| Compound | Space group | System | Method | Remark | a_iso(¹⁷O) [MHz] | Anisotropic ¹⁷O hyperfine coupling constant b (A∥ = a + 2b) [MHz] |
|---|---|---|---|---|---|---|
| alpha-quartz SiO2 | - | Al_Si–C_Si, charge 0, spin 1/2, about C1 symmetry, nucleus: O with 2 Si at 1.61 to 1.62 Å, 2.53 Å from the atom with the most spin | r2SCAN on HSE06 geometries | in a test radical the isotropic part was over 25% off the all-electron value | -18.0 | -10.5 |
| monoclinic HfO2 | P2_1/c | point defect Nb_Hf, charge -1, spin 1, about C1 symmetry, nucleus: O with 3 Hf at 2.11 to 2.21 Å and 1 Nb at 2.26 Å, 2.26 Å from the atom with the most spin | r2SCAN on HSE06 geometries | in a test radical the isotropic part was over 25% off the all-electron value | -0.97 | 0.85 |